{"compound": "the gas-phase protolysis Pt(CH3)2(CO)2 + HBr → Pt(CH3)Br(CO)2 + CH4", "method": "ωB97X-D3(BJ)", "reacting Pt-C bond length in reactant 1 [angstrom]": 2.09, "Pt-C Mayer BO (reacting bond, reactant 1)": 0.88, "Hirshfeld stockholder charge of the first reactant's platinum atom [e]": 0.27, "r(H-Br) for the reacting bond of reactant 2 [angstrom]": 1.42, "Mayer bond order (MBO) of the reactive H–Br bond in the second reactant": 0.99}
{"compound": "gas-phase ligand exchange Pt(CH3)3Cp + Al(CH3)3 → Pt(CH3)4 + Al(CH3)2Cp", "method": "ωB97X-D3(BJ)", "reacting Pt-C bond length in reactant 1 [angstrom]": 2.32, "Pt-C Mayer BO (reacting bond, reactant 1)": 1.37, "Hirshfeld stockholder charge of the first reactant's platinum atom [e]": 0.49, "r(Al-C) for the reacting bond of reactant 2 [angstrom]": 1.96, "Mayer bond order (MBO) of the reactive Al–C bond in the second reactant": 1.05, "aluminum partial charge in reactant 2 (Hirshfeld scheme) [e]": 0.59}